Calculated properties

| Crystal | Symmetry | Functional | Atomic volume [Å³ per atom] |
|---|---|---|---|
| tetragonal GeMg₂PbSr | I4mm, tetragonal | r2SCAN meta-GGA | 26.4 |
| rhombohedral C₃In₄ | R3̄m, rhombohedral | DFT (PBEsol) | 16.7 |
| trigonal C₅Si₃TaTi | P3m1, trigonal | GAM | 11.6 |
| tetragonal AgCrTi₂ | P4/mmm, tetragonal | DFT (PBEsol) | 15.0 |
| rhombohedral ordered PbS₀.₅Se₀.₅ | R3̄m, rhombohedral | DFT-LDA | 25.7 |
| Zr4C2NO | R-3m | SG4 | 12.3 |
| triclinic Ag₅Al₄ | P1̄, triclinic | r2SCAN meta-GGA | 16.4 |
| orthorhombic Co₄Ni | Immm, orthorhombic | DFT (PBEsol) | 10.4 |